Crystal	Space group	Functional	VRH shear modulus G [GPa]	VRH-averaged elastic modulus E [GPa]	Elastic constant C<sub>11</sub> [GPa]	Elastic constant C<sub>12</sub> [GPa]	Elastic constant C<sub>13</sub> [GPa]	Elastic constant C<sub>33</sub> [GPa]
BiSc2AlO6	R3	PET-OMat-S (machine-learned potential)	65.88	173.7	276.3	134.9	105.7	209.6